Within HSE06, ordered AgGa0.5Al0.5S2 (space group I-4) is found to have a calculated band gap E_g of 2.71 eV.
PdPt5 (space group P4/mmm) was studied in HSE06, where its calculated band gap E_g equals 0.00 eV.
Na2NiHfO4 (space group P2/m) was studied in HSE06, where its calculated band gap E_g equals 4.85 eV.
RbUGeO5 (space group C2/c) was studied in r2SCAN+U, where its calculated band gap E_g equals 2.44 eV.
CrTa2O5N (space group P2_1) was studied in HSE06, where its calculated band gap E_g equals 2.88 eV.
NaBiTe2 (space group R-3m) was studied in r2SCAN+rVV10, where its calculated band gap E_g equals 1.41 eV.
NaPtPaSe3 (space group Cmcm) was studied in HSE06, where its calculated band gap E_g equals 1.21 eV.
AgBi2InS5 (space group Cmc2_1) was studied in HSE06, where its calculated band gap E_g equals 1.86 eV.
Na2Sc2RuO6 (space group C2/m) was studied in HSE06, where its calculated band gap E_g equals 2.29 eV.
C11H8Cl2N2OS (space group P-1) was studied in HSE06, where its calculated band gap E_g equals 4.36 eV.
CsPbYI6 (space group P312) was studied in HSE06, where its calculated band gap E_g equals 3.97 eV.
Within HSE06, CsHICl (space group Pm) is found to have a calculated band gap E_g of 4.98 eV.
Within r²SCAN, LaCu4Au8 (space group I4/mmm) is found to have a calculated band gap E_g of 0.00 eV.
C10H10O6 (space group C2/c) was studied in r2SCAN+rVV10, where its calculated band gap E_g equals 2.26 eV.
Y3ScTe4 (space group Cmmm) was studied in HSE06, where its calculated band gap E_g equals 0.00 eV.
Within HSE06, Ag2CdSiTeSe3 (space group Cm) is found to have a calculated band gap E_g of 1.21 eV.
Within HSE06, ordered Cs0.5Rb1.5KBi (space group P3m1) is found to have a calculated band gap E_g of 0.42 eV.
Within HSE06, BaMgVF6 (space group P-31c) is found to have a calculated band gap E_g of 3.39 eV.
C22H28Cd3N2O14P2 (space group P-1) was studied in HSE06, where its calculated band gap E_g equals 4.79 eV.
Within HSE06, Pt3As2 (space group Ibam) is found to have a calculated band gap E_g of 0.00 eV.
Within r²SCAN, Y2PtGa (space group P4/mmm) is found to have a calculated band gap E_g of 0.00 eV.
Cs2MnSe2 (space group Ibam) was studied in r2SCAN+rVV10, where its calculated band gap E_g equals 2.55 eV.
Within HSE06, Ba2InO3Br (space group P4/nmm) is found to have a calculated band gap E_g of 3.27 eV.
Within HSE06, MnNbS5 (space group P2_1/m) is found to have a calculated band gap E_g of 0.00 eV.